PBEsol gives MnFe2 (C2/m) (-0.8% equibiaxial strain in (010)) a net spin moment of 0.00 Bohr magnetons per atom.
rev-vdW-DF2 predicts that Sn2Cd2SeTe3 (Pmm2) (+1.2% uniaxial strain along [001]) has a calculated energy gap of 0.00 eV.
RPBE predicts that LiLaTi2O6 (I-42m) has a volume per atom of 11.7 Å³ per atom.
PBEsol predicts that ZnS (P63mc) (-0.8% biaxial strain in the (11-20) plane) has an electron effective mass m* of 0.17 m₀. Experiment gives unstrained ZnS (phase not stated) an electron mass of 0.28 m_e (300 K).
PBEsol predicts that NaPF6 (Fm-3m) has a D_calc of 2.313 g/cm³, an average nearest-neighbor distance of 1.705 Å, a unit-cell parameter a of 7.843 Å and an average distance from the P site to its 6 nearest neighbors of 1.620 Å. As measured, it has a density of 2.505 g/cm³ (cubic) and a = 7.61 Å (cubic).
PET-OMat-S (machine-learned potential) gives WMoGe2Si2 (P4mm) (uniaxial strain ∥ [110]: +0.5%) an E(ε) − E(0) of 0.409 meV atom⁻¹ and a uniaxial normal stress (compression negative) of 1.816 GPa.
PBE+D3(BJ) gives In2SeS (P-3m1) (P3m1 configuration, 0% heteroatomic pairs) a calculated energy gap of 0.56 eV.
PET-MAD-S 1.6 (machine-learned potential) predicts that CuAlSSe (R3m) (-1.5% equibiaxial strain in (11-20)) has a volume per atom of 19.7 Å³ per atom.
PBE predicts that La2YAlO6 (P4/mmm) has a calculated E_g^dir of 1.814 eV.
PBEsol gives GeSn3C4 (R3m) a formation energy per atom of 0.99 eV atom⁻¹.
LDA gives Ge3Si3C (Cm) (+1% uniaxial strain along [001]) a N(E) within ~0.4 eV of E_F of 0.072 states/eV per atom.
MACE-MPA-0 (machine-learned potential) predicts that Zr2VRu3Si3 (Amm2) ((001) biaxial strain, ε_∥ = +2.4%, ε_⊥ = 0) has an E(ε) − E(0) of 22.78 meV atom⁻¹ and an average in-plane stress (σ_xx + σ_yy)/2 (tensile > 0) of 9.306 GPa.
PBE gives A15 Mo3Si (Pm-3n) a compression modulus of 249 GPa.
MACE-MPA-0 (machine-learned potential) predicts that PdNiGe (P3m1) (+0.8% equibiaxial strain in (0001)) has an E(ε) − E(0) of 0.792 meV atom⁻¹ and an average in-plane stress (σ_xx + σ_yy)/2 (tensile > 0) of 1.088 GPa.
r2SCAN predicts that CdZn3O4 (Pm) has a hole effective mass (harmonic mean over directions) of 0.425 m₀.
rev-vdW-DF2 predicts that WTe2 (R3m) has a D_calc of 9.464 g/cm³, an average nearest-neighbor distance of 2.737 Å, a unit-cell parameter a of 3.541 Å, a lattice constant c of 21.29 Å and an average distance from the Te site to its 3 nearest neighbors of 2.737 Å. When WTe2 (Pmn21) is measured, the density is 9.43 g/cm³.